First-principles data

At the r2SCAN+rVV10 level, Cu_4/m-WO3(001) (clean surface) (most stable 3D or vertical isomer) shows a shortest Cu-Cu distance in the cluster of 2.30 Å, a closest contact with a surface O atom of 1.84 Å, a Bader net charge on the supported cluster (positive = electron-deficient) of 1.56 e, a Hirshfeld-partitioned net spin moment on the supported cluster of 0.0 Bohr magnetons and a cluster–substrate binding energy excluding the relaxation of the detached cluster (positive = bound) of 6.54 eV.